Calculated properties

fluorinated w-ZnO(10-10), 11.9 F nm⁻², surface Zn atom (bonded to O and F, and to C of the adsorbate; 0.1 Å below the adsorbate-free surface's top heavy atom) beside reacted InMe3 (split into C2H6In (on F and O) and CH3 (on Zn)), surface coverage 0.75 nm⁻² / r2SCAN ΔSCF on r2SCAN+rVV10 geometries (remark: its lab check passed, but had no case like this; the surface is metastable, as it has a lower form; its calibration, in a metal, may not carry over; other products may be lower) / BE(Zn 2p3/2) relative to E_vac of the surface prior to adsorption (single-line experimental calibration) 1028.54 eV
pristine Co(0001), Zn atom (in C2H5Zn; bonded to C, and to 3 Co of the surface) of the adsorbed product of the step ZnEt2 → ZnEt* + Et*, surface coverage 1.19 nm⁻² / r2SCAN ΔSCF on r2SCAN+rVV10 geometries (remark: its lab check passed, but had no case like this; its calibration, in a metal, may not carry over; the product may have lower forms) / Zn 2p3/2 BE (vs. E_F, one-point calibration to experiment) 1021.19 eV
bare Si0.5Ge0.5(100), with buckled dimers (p(2×2)), Zn atom (in C2H5Zn; bonded to C, and to Ge of the surface) of reacted ZnEt2 (split into C2H5Zn (on Ge) and C2H5 (on Si)), coverage 0.82 per nm² / r2SCAN ΔSCF on r2SCAN+rVV10 geometries (remark: its lab check passed, but had no case like this; one random arrangement of the alloy; its calibration, in a metal, may not carry over; other products may be lower) / BE(Zn 2p3/2) relative to E_vac of the surface prior to adsorption (single-line experimental calibration) 1027.47 eV
clean m-ZrO2(-111), Zn atom (bonded to 2 C, and to 2 O of the surface) of intact adsorbed ZnEt2, surface coverage 0.75 nm⁻² / r2SCAN ΔSCF on r2SCAN+rVV10 geometries (remark: its lab check passed, but had no case like this; its calibration, in a metal, may not carry over) / BE(Zn 2p3/2) relative to E_vac of the surface prior to adsorption (single-line experimental calibration) 1026.22 eV